{"formula": "AuAsO2", "sg": "P21/m", "xc": "GGA-PBEsol", "lattice constant a [angstrom]": 6.118, "b-axis length [angstrom]": 3.061, "lattice parameter c [angstrom]": 6.648, "density [g cm⁻³]": 8.719, "average nearest-neighbor distance [angstrom]": 1.919, "conventional-cell β [deg]": 111.6}
{"formula": "tetragonal Sn4MgSeTe4", "sg": "I4mm", "xc": "AM05", "mean atomic volume [Å³ per atom]": 29}